Simulation summary

We ran RPBE ΔSCF on r²SCAN+rVV10 geometries on a surface Mo atom (bonded to 10 Mo, and to Cl of the adsorbate; level with the adsorbate-free surface's top heavy atom; one of 6 alike) beside reacted InCl3 (split into In (on Mo) and 3 × Cl (on Mo)) on adsorbate-free Mo (110) facet (0.89 nm⁻² coverage) (remark: its lab check passed, but had no case like this; other products may be lower) and found that its core-level Mo 3d5/2 binding energy (from the Fermi level, calibrated to one measured line) is 227.71 eV and its core-level Mo 3d5/2 binding-energy shift (relative to the substrate's own line) is -0.19 eV.